Calculated properties

a-SiO$_2$ surface, F surface density 4.1 nm⁻², ligand transfer F* + HBr → Br* + HF, which hands Br to a top Si atom (originally bonded to 3 O and 1 F), 1.45 nm² supercell by RPBE//r²SCAN+rVV10 (remark: r2SCAN+rVV10 missed its lab check on barriers; one patch of a glass that a learned potential made; the surface is metastable, as it has a lower form) -> activation energy from the adsorbed state 1.64 eV, E$_{TS}$ relative to the separated reactants 1.88 eV, transition-state energy relative to the adsorbed products 1.26 eV, max_(i<j) (E$_j$ − E$_i$) along the reaction path, including desorption 1.88 eV